Calculated properties

C13H16ClCuN3O3 (P-1) by DFT-HSE06 -> calculated least direct gap 3.12 eV
BaBe2O8P2 (#164) by DFT-r2SCAN -> r2SCAN gap without the coupling 5.67 eV
silver tin diselenide (#166) by DFT-r2SCAN -> states at Fermi level with spin-orbit coupling 0.24 per eV per atom
Mg4PdPtSi2 (P-6m2) by DFT-HSE06 -> calculated band gap 0.00 eV
intermetallic InGaSn5 (#123) by DFT-r2SCAN -> states at Fermi level with spin-orbit coupling 0.49 per eV per atom
F6K2NaSb (#14) by DFT-r2SCAN -> electron effective mass 1.50 m_e
IK2NiO6 (#12) by DFT-r2SCAN -> energy above hull 76 meV/atom, cohesive energy 3.50 eV/atom, density 3.87 g/cm³, formation energy with spin-orbit coupling -1.030 eV/atom
cesium cobalt neptunium sulfide (CsCoNpS3) (#63), 237Np Mössbauer parameters by r²SCAN+rVV10 -> isomer shift against NpAl2 (Np) 2 mm/s
strontium magnesium rhenium nitride (Sr3MgRe2N6) (#164) by DFT-r2SCAN -> electrons per atom (filled shells, Re 5d) 4.7, band centre from the valence band top (filled shells, Re 5d) -3.99 eV, electrons per atom (filled shells, N 2p) 4.3, band centre from the valence band top (filled shells, N 2p) -3.15 eV
Hf4GaC2Sb (P-6m2) by DFT-r2SCAN -> reflectance (450 nm) 46 %, reflectance (550 nm) 53 %, reflectance (633 nm) 56 %, reflectance (650 nm) 57 %
europium molybdate (#15) by DFT-r2SCAN -> elastic constant (C46) -0.4 GPa
intermetallic Ta4VW5 (#123) by DFT-r2SCAN -> colour CIELAB (L*) 77, colour CIELAB (a*) 1, colour CIELAB (b*) 0.00, colour CIELAB (C*) 1
intermetallic TiPt9Zn2 (#123) by DFT-r2SCAN -> mean Bader charge (Ti) 1.70 e, mean Bader charge (Pt) -0.36 e, mean Bader charge (Zn) 0.78 e
Na2Mg(SO3)2·2H2O (#2) by r²SCAN+rVV10 -> shear modulus 18.0 GPa, Young's modulus 46.0 GPa, Poisson ratio 0.28, density 2.35 g/cm³, hydrostatic bulk modulus 25.0 GPa, universal anisotropy index 4.6
Sm2Fe3Si5 (P4/mnc) by DFT-r2SCAN (remark: metallic, and in good metals electrons carry most of the heat) -> bulk over shear modulus 1.26, longitudinal sound speed 6.19 km/s, transverse sound speed 3.84 km/s, mean sound speed 4.24 km/s, Debye temperature 509 K, minimum lattice thermal conductivity 1.3 W/(m K)
C15H19NO3 (#4) by r²SCAN+rVV10 -> hole mass (at 19° from the normal to the bc plane) 31 m_e
sodium zinc chromium chloride (NaZnCrCl6) (#163) by DFT-HSE06 -> sizes of the largest moments within atomic spheres (Cr) 2.77 μB
thorium hafnium nitride (ThHf2N4) (#63) by DFT-r2SCAN -> electrons per atom (filled shells, N 2p) 4.1, band centre from the Fermi level (filled shells, N 2p) -2.57 eV
barium magnesium oxide (BaMgO2) (#129) by DFT-HSE06 -> calculated band gap 4.19 eV
cesium uranyl nitrate (#167) by DFT-r2SCAN -> field gradient Vzz (N) 0.70 ×10²¹ V/m², field gradient's asymmetry (N) 0.09, quadrupole coupling size (N) 0.346 MHz, highest NQR line (N) 0.268 MHz
copper magnesium oxide (Cu17Mg7O24) (#25) by r²SCAN+U -> other spins edge below the valence band top 0.33 eV, other spins edge above the conduction band bottom 0.35 eV
Ce5Nb2O12 (C2/m) by r²SCAN+U -> electron effective mass 4.50 m_e
ZrNb (P4/nmm) by DFT-r2SCAN -> reflectance (450 nm) 53 %, reflectance (550 nm) 55 %, reflectance (633 nm) 63 %, reflectance (650 nm) 64 %
C12H13NOS (#4) by r²SCAN+rVV10 -> elastic constant (C44) 6.3 GPa, elastic constant (C55) 6.9 GPa, elastic constant (C66) 7.9 GPa, elastic constant (C15) 2.5 GPa, elastic constant (C25) 1.6 GPa, elastic constant (C35) 1.0 GPa